crystal	space group	theory	remark	result
Ca10P6O24Se	P-3	r2SCAN meta-GGA	-	static dielectric constant 13.6
OsLa2NaO6	P21/c	r2SCAN meta-GGA	without LO-TO splitting	highest-frequency Γ mode without LO–TO splitting 699 1/cm